{"compound": "SrCu₃O₄", "space_group": "Pm-3n", "method": "r2SCAN+U", "volume [Å³/atom]": 11}
{"compound": "BaNd2NiO5", "space_group": "Immm", "method": "r2SCAN", "distance of the first peak above the first inflection [eV]": 4.4}
{"compound": "Ga₂Te₃", "space_group": "Cc", "system": "temperature: 600", "method": "r2SCAN+rVV10", "lattice thermal conductivity in its best direction at 600 K by the Boltzmann equation in r2SCAN [W/(m K)]": 1.77, "mean lattice thermal conductivity with one isotope of each element at 600 K by the Boltzmann equation in r2SCAN [W/(m K)]": 1.54, "share of the heat-carrying phonons' scattering that is by four-phonon collisions at 600 K by the Boltzmann equation in r2SCAN [%]": 18.3, "free path beyond which half of the heat is carried at 600 K by the Boltzmann equation in r2SCAN [nm]": 33.6, "lattice thermal conductivity along a at 600 K by the Boltzmann equation in r2SCAN [W/(m K)]": 1.66, "lattice thermal conductivity along b at 600 K by the Boltzmann equation in r2SCAN [W/(m K)]": 1.25}
{"compound": "CuCdGaS₃", "space_group": "Cm", "method": "HSE06", "calculated least direct gap [eV]": 1.41, "calculated band gap with spin-orbit coupling [eV]": 1.41, "density [g/cm³]": 4.51, "energy above competing phases [meV/atom]": 29}
{"compound": "Cu3HfTe4", "space_group": "P-43m", "method": "r2SCAN+rVV10", "width of the hyperbolic range of photon energy [eV]": 0.00, "chroma C*": 12, "lightness L*": 60.6, "redness a*": -4, "yellowness b*": -12, "least plasma energy over polarisations [eV]": 2.55}
{"compound": "Ba3MgTa2O9", "space_group": "P-3m1", "method": "r2SCANh", "remark": "without LO-TO splitting", "top optical phonon [cm-1]": 826}
{"compound": "Cu₆MnTaS₈", "space_group": "F-43m", "method": "r2SCAN", "net moment [μB/atom]": 0.0}
{"compound": "LaPt₂Si₂(201) surface", "space_group": "P4/nmm", "method": "r2SCAN", "surface energy [J/m2]": 1.4}
{"compound": "MgV₂O₅", "space_group": "Cmcm", "method": "PBE0", "calculated band gap [eV]": 4.6}
{"compound": "NbMn(111) surface", "space_group": "Pm-3m", "system": "spin-unpolarized", "method": "r2SCAN", "surface energy [J/m2]": 3.3}
{"compound": "LiSrCu", "space_group": "C2/m", "method": "r2SCAN", "energy of formation [eV/atom]": 0.0}
{"compound": "Mn7Pt9", "space_group": "I4/mmm", "system": "(112) surface", "method": "r2SCAN", "surface energy [J/m2]": 2.0}
{"compound": "ferroelectric LiTaO3", "space_group": "R3c", "method": "HSE06, of the electrons alone, at long wavelengths", "birefringence": 0.004, "refractive index": 2.079, "experiment": "size of the birefringence = 0.002 (stoichiometric, negative sign), refractive index = 2.18 (single crystal, at 633 nm, listed as n0)"}
{"compound": "Cs₄As₃", "space_group": "Cmcm", "method": "r2SCAN+rVV10", "density [g/cm³]": 4.49, "energy above competing phases [meV/atom]": 9, "cohesive energy [eV/atom]": 2.36}
{"compound": "Pd(HF₂)F₄", "space_group": "C2/m", "method": "r2SCAN", "energy of formation [eV/atom]": -1.3}
{"compound": "Mg₂ZrSn", "space_group": "P4/mmm", "method": "r2SCAN+rVV10", "volume [Å³/atom]": 21}
{"compound": "BaNi2P3", "space_group": "Cmcm", "method": "r2SCAN", "volume [Å³/atom]": 19}
{"compound": "InAlSeS₂", "space_group": "Cc", "method": "r2SCAN", "volume [Å³/atom]": 25}
{"compound": "Cs₂Ce₂Te₅", "space_group": "Cmce", "method": "HSE06", "calculated band gap [eV]": 0.8}
{"compound": "ordered ZrSn₀.₅Si₁.₅", "space_group": "Pmmn", "method": "Ziman's formula (on r2SCAN's electron-phonon coupling, with PBEsol's spin-orbit correction)", "rise of the phonon-limited resistivity with temperature at 300 K in r2SCAN, with any correction for spin-orbit coupling [% per K]": 0.387}
{"compound": "rock-salt CdS", "space_group": "Fm-3m", "system": "temperature: 600, bands: hse06, carriers: holes, doping: 21", "method": "r2SCAN's bands fitted to HSE06's (with spin-orbit coupling)", "band gap of the bands used, in HSE06 with spin-orbit coupling [eV]": 1.23}
{"compound": "CuSn₂As₃", "space_group": "Cc", "method": "r2SCAN, harmonic", "root-mean-square displacement of Sn along one axis at 298 K by r2SCAN [Å]": 0.1028}
{"compound": "ZnInAlO4", "space_group": "Cmcm", "method": "r2SCAN", "energy of formation [eV/atom]": -2.3}
{"compound": "ordered GaSb₀.₅P₀.₅", "space_group": "P-4m2", "method": "HSE06", "energy of formation [eV/atom]": -0.3}
{"compound": "YMg₂Pt", "space_group": "Cmcm", "method": "Eliashberg theory (on r2SCAN's linear response, with PBEsol's spin-orbit correction)", "Sommerfeld coefficient γ in r2SCAN, with any correction for spin-orbit coupling [mJ/(mol K²)]": 6.87, "superconducting temperature by anisotropic Eliashberg theory in r2SCAN, with any correction for spin-orbit coupling [K]": 0.0, "electron-phonon coupling λ": 0.34, "superconducting temperature by isotropic Eliashberg theory [K]": 0.0, "product of λ and the phonons' mean square energy in r2SCAN, with any correction for spin-orbit coupling [meV²]": 94, "logarithmic mean energy of the phonons that couple in r2SCAN, with any correction for spin-orbit coupling [meV]": 12.6}
{"compound": "MgZn3S4", "space_group": "P-43m", "method": "a fit to the RPA's screening (on r2SCAN's bands)", "inverse range of the screening [Å⁻¹]": 1.26}
{"compound": "Nb₄Ru", "space_group": "C2/m", "method": "r2SCAN", "energy of formation [eV/atom]": -0.1}
{"compound": "DyCuOSe", "space_group": "P4/nmm", "method": "r2SCAN", "shear modulus [GPa]": 41, "Young's modulus [GPa]": 108}
{"compound": "monoclinic InVO₄", "space_group": "C2/m", "method": "r2SCAN", "density [g/cm³]": 4.60, "energy above competing phases [meV/atom]": 24, "cohesive energy [eV/atom]": 5.33, "experiment": "InVO4 (phase not stated): density = 4.61 g/cm³ (crystalline phase)"}
{"compound": "Ca₂VO₃", "space_group": "P-3m1", "method": "HSE06, on the structure from r2SCAN+U, of the electrons alone, at long wavelengths", "birefringence": 0.030, "refractive index": 2.008}
{"compound": "Eu₂AsCl", "space_group": "R-3m", "method": "r2SCAN", "energy of formation [eV/atom]": -1.9}
{"compound": "GaAs", "method": "PBEsol, with HSE06's band energies", "ambipolar mobility [cm²/(V s)]": 907}